Calculated properties

Rb9Cr2P4H5 (space group C2/m) by r2SCAN+rVV10 -> calculated density 2.94 g cm⁻³, cohesive energy 2.39 eV per atom
BaFe2O4 (barium monoferrite) (space group #82) by GGA-PBE -> calculated density 4.25 g cm⁻³, energy above the convex hull of competing phases 36 meV atom⁻¹, cohesive energy 5.28 eV per atom [expt.: BaFe2O4 (hexagonal, P63/mmc): density 4.78 g/cm³ (298 K, X-ray)]
Rh2O3 (space group C2/m) by r²SCAN -> calculated density 7.16 g cm⁻³, energy above the convex hull of competing phases 156 meV atom⁻¹, cohesive energy 4.62 eV per atom [expt.: Rh2O3 (phase not stated): density 8.2 g/cm³ (hexagonal)]
RuMnSr2O6 (space group #87) by r²SCAN -> calculated density 5.99 g cm⁻³, energy above the convex hull of competing phases 12 meV atom⁻¹, cohesive energy 5.35 eV per atom, DOS at the Fermi level 0.09 per eV per atom